HSE06 predicts that W4Mn5Cr3Ge2Si2 in Fmm2 (remark: doubtful: it includes the strain energy of another functional's geometry) has an energy of mixing from W2Mn4GeSi and W2Cr4GeSi in the P4/mmm structure of 113.6 meV/atom.